Computed values

rhombohedral CdUNAs (#166) by PET-OMat-S (machine-learned potential) -> volume 19.6 Å³ per atom
H-phase AlTi2N, +1% equibiaxial strain in (0001) by CHGNet 0.3.0 (machine-learned potential) -> volume 13.4 Å³ per atom
rhombohedral Al2GaBP4 (#160) by SCAN+rVV10 -> volume 18.1 Å³ per atom
rhombohedral ZnCdMg2O4 (#160) by DFT-r2SCAN -> volume 10.3 Å³ per atom
orthorhombic CuNi2Mg3 (#65) by DFT-PBEsol -> volume 14.1 Å³ per atom
tetragonal AlNbHf2 (#123) by SCAN -> volume 18.9 Å³ per atom
monoclinic HfSe2I2 (#12) by r²SCAN+D3(BJ)-ATM -> volume 32.7 Å³ per atom
monoclinic TaBiPbBaO6 (#8) by DFT-HSE06 (remark: doubtful: this method may have relaxed the cell to another structure than the given one) -> volume 16.2 Å³ per atom